DFT results

BaBi2O6 [P-31m] | G0W0 with the Bethe-Salpeter equation (from r2SCAN) (remark: estimated for the indirect exciton, with the direct one at 2.79 eV) | calculated G0W0+BSE optical gap: 2.72 eV; vs expt.: optical gap 2.6 eV (diffuse reflectance)
NaGeCl3 [Pnma] | G0W0 with the Bethe-Salpeter equation (from r2SCAN) | calculated G0W0+BSE optical gap: 5.18 eV | G0W0-BSE energy of the first direct exciton: 5.24 eV | calculated binding energy of the exciton associated with the optical gap: 0.90 eV
zinc-blende MgSe [F-43m] | G0W0 with the Bethe-Salpeter equation (from r2SCAN) | calculated G0W0+BSE optical gap: 4.45 eV | G0W0-BSE energy of the first direct exciton: 4.45 eV | calculated binding energy of the exciton associated with the optical gap: 0.18 eV; vs expt.: band gap 4.0 eV (zincblende)
YScH2Br4 [Pm] | G0W0 with the Bethe-Salpeter equation (from r2SCAN) (remark: estimated for the indirect exciton, with the direct one at 4.25 eV) | calculated G0W0+BSE optical gap: 4.14 eV
SrB2O3F2 [P21/c] | G0W0 with the Bethe-Salpeter equation (from r2SCAN) (remark: estimated for the indirect exciton, with the direct one at 10.43 eV) | calculated G0W0+BSE optical gap: 9.91 eV
LaTh2SiN5 [I4/mcm] | G0W0 with the Bethe-Salpeter equation (from r2SCAN) | calculated G0W0+BSE optical gap: 2.56 eV | G0W0-BSE energy of the first direct exciton: 2.63 eV | calculated binding energy of the exciton associated with the optical gap: 0.13 eV
Cs3TaS4 [I-43m] | G0W0 with the Bethe-Salpeter equation (from r2SCAN) | calculated G0W0+BSE optical gap: 3.47 eV | G0W0-BSE energy of the first direct exciton: 3.47 eV | calculated binding energy of the exciton associated with the optical gap: 1.20 eV
LiBeBO3 [Cc] | G0W0 with the Bethe-Salpeter equation (from r2SCAN) (remark: estimated for the indirect exciton, with the direct one at 10.61 eV) | calculated G0W0+BSE optical gap: 10.35 eV
vacancy-ordered double perovskite Cs2HfBr6 | G0W0 with the Bethe-Salpeter equation (from r2SCAN) | calculated G0W0+BSE optical gap: 4.36 eV | G0W0-BSE energy of the first direct exciton: 4.38 eV | calculated binding energy of the exciton associated with the optical gap: 1.41 eV
berlinite (AlPO4) | G0W0 with the Bethe-Salpeter equation (from r2SCAN) | calculated G0W0+BSE optical gap: 8.58 eV | G0W0-BSE energy of the first direct exciton: 8.67 eV | calculated binding energy of the exciton associated with the optical gap: 1.12 eV; vs expt.: AlPO4 (phase not stated): optical gap 8.1 eV
SiHCl3 [P6_3] | G0W0 with the Bethe-Salpeter equation (from r2SCAN) | calculated G0W0+BSE optical gap: 7.32 eV | G0W0-BSE energy of the first direct exciton: 7.40 eV | calculated binding energy of the exciton associated with the optical gap: 2.41 eV
CoPS [Pca2_1] | G0W0 with the Wannier-Mott model (from r2SCAN) (remark: with the Wannier-Mott model standing in for that equation, estimated for the indirect exciton, with the direct one at 2.05 eV) | calculated G0W0+BSE optical gap: 1.81 eV; vs expt.: CoPS (pyrite-type derivative, tetragonal): band gap 0.4 eV (298 K)
monazite-type CaSO4 [P21/c] | G0W0 with the Bethe-Salpeter equation (from r2SCAN) (remark: estimated for the indirect exciton, with the direct one at 9.05 eV) | calculated G0W0+BSE optical gap: 8.94 eV
YOBr [R-3m] | G0W0 with the Bethe-Salpeter equation (from r2SCAN) (remark: estimated for the indirect exciton, with the direct one at 5.74 eV) | calculated G0W0+BSE optical gap: 5.50 eV
TiNBr [Pca2_1] | G0W0 with the Bethe-Salpeter equation (from r2SCAN) | calculated G0W0+BSE optical gap: 3.19 eV | G0W0-BSE energy of the first direct exciton: 3.21 eV | calculated binding energy of the exciton associated with the optical gap: 0.43 eV
CsRbH2 [R-3m] | G0W0 with the Bethe-Salpeter equation (from r2SCAN) | calculated G0W0+BSE optical gap: 4.20 eV | G0W0-BSE energy of the first direct exciton: 4.24 eV | calculated binding energy of the exciton associated with the optical gap: 0.70 eV